Task: estimate the r2SCAN result for Sm at the La position in LaSb$_5$O$_{12}$ (R$\bar{3}$m, no. 166) (on 1 of 4 sublattice sites).
Answer: substitutional energy 1.29 eV

Task: estimate the HSE06 result for the (11$\bar{2}$0) surface of TlKO$_2$ (R$\bar{3}$m, no. 166) (d$_{slab}$ = 8.6 Å).
Answer: ionization energy 5.28 eV

Q: What does HISS give for the (010) surface of Au$_2$RbPSe$_4$ (I222, no. 23) (d$_{slab}$ = 8.0 Å)?
A: The computed VBM–CBM gap is 3.29 eV.

Q: What does r2SCAN give for the (100) surface of Cr$_2$Sr$_3$O$_8$ (C2, no. 5) (d$_{slab}$ = 8.6 Å)?
A: The net magnetic moment μ is 0.15 μB/atom.

Task: estimate the PBEsol result for InAu$_4$Sr (F$\bar{4}$3m, no. 216).
Answer: power reflection coefficient at 589 nm 65.69 %, RI at 589 nm 1.901, k (589 nm) 3.708 and k (193 nm) 1.496

Task: estimate the PET-OMat-S (machine-learned potential) result for Al$_5$Ni$_4$Ti (P4/mmm, no. 123).
Answer: ΔE$_f$ -0.61 eV atom⁻¹

Task: estimate the r2SCAN result for O at the C position (next to 2 Hf and 4 Zr) in Zr$_6$HfC$_2$N$_5$ (Imm2, no. 44) (on 1 of 4 sublattice sites).
Answer: density of states N(E) averaged over approximately E$_F$ ± 0.4 eV 0.279 states/eV per atom

Task: estimate the PET-OMat-S (machine-learned potential) result for Al$_2$Ga$_4$PSb$_3$As$_2$ (P1, no. 1).
Answer: isotropic shear modulus μ (Hill approximation) 32.74 GPa, Hill-averaged Young's modulus 81.48 GPa, maximum zone-centre phonon frequency ω$_{max}$ of the modelled cell 349.0 cm-1, Ga$_4$Al$_2$PAs$_5$–Ga$_4$Al$_2$PSb$_5$ mixing energy (R3 endmembers as reference) 16.92 meV/atom, Poisson's ratio (Voigt–Reuss–Hill average) 0.244 and empirically predicted hardness H$_V$ 4.943 GPa

Task: estimate the vdW-DF3-opt1 result for the (10-10) surface of CaNi2Ga (P63/mmc) (7.1 Å film).
Answer: density of states N(E) averaged over approximately E$_F$ ± 0.2 eV 0.584 states/eV per atom

Task: estimate the r2SCAN result for a neutral Sr vacancy in Sn$_4$AgPt$_3$Sr$_2$ (P$\bar{4}$m2, no. 115) (supercell size: 30 atoms).
Answer: density of states N(E) averaged over approximately E$_F$ ± 0.4 eV 0.454 states/eV per atom

Q: What does PBEsol give for the (100) surface of NaBTiO$_4$ (I$\bar{4}$, no. 82) (d$_{slab}$ = 12.3 Å)?
A: The electron affinity is 4.06 eV.

Task: estimate the r2SCAN result for neutral antisite In on the Ag sublattice (site 2 of 2) in InAg$_2$Sr$_5$ (Fmmm, no. 69) (32-atom supercell, elemental reference states) (remark: doubtful: a label or description may not fit the structure that was computed).
Answer: formation energy -0.41 eV

Q: What does SevenNet-l3i5 (machine-learned potential) give for a neutral Nb vacancy in Hf4NbN4 (I4/m) (36-atom cell, from the pure elements)?
A: The formation energy is 1.53 eV.

Q: What does SOGGA give for AgCu8 (R-3)?
A: The density of states N(E) averaged over approximately E$_F$ ± 0.2 eV is 0.304 states/eV per atom.

Q: What does HSE06 give for GaY$_3$ (Cmmm, no. 65)?
A: The average volume per atom is 28.5 A^3/atom.

Q: What does PBEsol give for the (100) surface of Ga$_2$In$_2$S$_3$Se$_3$ (C2, no. 5) (d$_{slab}$ = 9.5 Å)?
A: The electron affinity is 5.01 eV.

Q: What does PBEsol give for a neutral Si vacancy (site 2 of 5) in Ge$_4$Si$_7$C (R3, no. 146) (24-atom supercell, elemental reference states)?
A: The formation energy is 1.78 eV.

Q: What does PBEsol give for the (100) surface of Ga$_5$Hf$_2$ (P4/mbm, no. 127) (d$_{slab}$ = 9.3 Å)?
A: The surface formation energy is 1.62 J m⁻².

Task: estimate the PBEsol result for the (100) surface of NaLi2CrO4 (I-42m) (10.0 Å film).
Answer: surface formation energy 0.61 J m⁻²

Q: What does MS1 give for the (100) surface of Pb$_2$AgClBr$_4$ (C2/m, no. 12) (d$_{slab}$ = 5.9 Å)?
A: The computed smallest direct gap is 2.344 eV.

Task: estimate the PBEsol result for the (001) surface of Mo$_2$Nb$_6$Ta (C2/m, no. 12) (d$_{slab}$ = 9.2 Å).
Answer: computed VBM–CBM gap 0.00 eV

Q: What does r2SCAN give for TaScMg$_2$O$_6$ (R3, no. 146)?
A: The unit-cell edge length a is 5.201 Å and the unit-cell parameter c is 14.05 Å.

Q: What does HSE12s give for the (110) surface of Sc$_2$O (I4$_1$/amd, no. 141) (d$_{slab}$ = 10.8 Å)?
A: The computed VBM–CBM gap is 0.00 eV.

Q: What does HSE06 give for Mg$_2$SeTe (I$\bar{4}$2d, no. 122)?
A: The elastic constant C$_{44}$ is 22.28 GPa, the Poisson's ratio (Voigt–Reuss–Hill average) is 0.339, the polycrystalline longitudinal sound velocity is 4.228 km/s, the aggregate shear-wave velocity V$_S$ is 2.086 km/s and the elastic Debye temperature θ$_D$ is 225.1 K.